Computed values

short-circuited CoSi2(001)/Hf0.5Zr0.5O2(001)/CoSi2(001) capacitor with a ferroelectric Pca2_1 film and Si-terminated electrodes, 8 cation planes thick, ordered alloy, fluorite-type CoSi2 strained to fit the film, abrupt single-domain model, polarization counted from cubic fluorite, with 1/2 O removed and 1/2 F added for each outermost cation at its top interface, polarized toward the top interface | PBEsol on r2SCAN+rVV10 geometries (remark: not checked against measurements; the electrode is strained by up to 5.1%) | change in electron barrier height at the top interface relative to the stoichiometric interface 0.30 eV
ferroelectric o-phase (Pca21) Hf0.5Zr0.5O2 (001) layer between two grounded O-terminated RuO2 (100) contacts, 8 cation planes thick, ordered alloy, rutile RuO2 strained to fit the film, abrupt single-domain model, polarization counted from cubic fluorite, with 1/2 H added for each outermost cation at its top interface, polarized toward the top interface | RPBE on r2SCAN+rVV10 geometries (remark: not checked against measurements; an electrode reconstructed; sensitive to spin; sensitive to spin in the reference capacitor; the reference film became distorted at an interface) | change in electron barrier height at the top interface relative to the stoichiometric interface 0.10 eV